Simulation summary

With r2SCAN+rVV10, we obtain for Ba3Ge2Se2 (Amm2) a net moment of 0.00 μB/atom. With DFT (r2SCAN), we obtain for Pt13Ag13B (R3) a density of 15.30 g/cm³, an energy above competing phases of 41 meV/atom, a cohesive energy of 4.40 eV/atom and a states at Fermi level of 0.41 per eV per atom. With DFT (r2SCAN), we obtain for the (101) facet of HfSiZn (Pnma) a surface energy of 1.51 J/m2. Calculations on BeOsSi (I4mm) with DFT (r2SCAN) yield a density of 11.14 g/cm³, an energy above competing phases of 7 meV/atom and a cohesive energy of 6.04 eV/atom. With r2SCAN+U, we obtain for MnO12Si3V2Y2 (I41/acd) a density of 4.60 g/cm³. Calculations on PbPd2Tb2 (P4/mbm) with DFT (r2SCAN) (remark: 4f moments left out) yield a net moment of 0.00 μB/atom. Calculations on CuPt (P63/mmc) with revTPSS yield a net moment of 0.00 μB/atom. With r2SCAN+U, we obtain for LiMnO4V (Cmcm) a density of 3.71 g/cm³ and an energy above competing phases of -5 meV/atom. Calculations on Li2Na2O6TeZn (Fddd) with DFT (r2SCAN) yield an energy of formation of -1.74 eV/atom. Calculations on CoGe3Sr (I4mm) with DFT (r2SCAN) yield a net moment of 0.00 μB/atom. With r2SCAN+rVV10, we obtain for the (100) facet of Al4Ca4PrTb3Te16 (P1) a surface energy of 0.59 J/m2. With DFT (r2SCAN), we obtain for the (011) facet of Co2Nb2NiSi3Ti (P21/c) (spin polarization neglected) a surface energy of 2.68 J/m2. Calculations on AgAs15Ga15I (P3m1) with r2SCANh yield a net moment of 0.00 μB/atom. With r2SCAN+rVV10, we obtain for NaTaTe2 (P63/mmc) a net moment of 0.00 μB/atom. Calculations on As2Ga4MgS4 (I-42d) with r2SCAN+rVV10 yield a volume of 22.1 Å³/atom. Calculations on B4Li2V (R-3m) with DFT (r2SCAN) yield an energy of formation of -0.49 eV/atom.